Within HSE06, Al on Si's site next to C on Si's site in 3C-SiC [F-43m] (3C polytype, charge 0, spin 1/2, about Cs symmetry, nucleus: Si with 4 C at 1.86 to 1.94 Å, 1.94 Å from the atom with the most spin, mean of 2 alike) (remark: the isotropic part lacks core polarization) is found to have a ²⁹Si A-tensor principal component of least magnitude of 21.9 MHz, a median-magnitude eigenvalue of A(²⁹Si) of 25.1 MHz and a largest-magnitude principal value of the ²⁹Si hyperfine tensor of 26.8 MHz.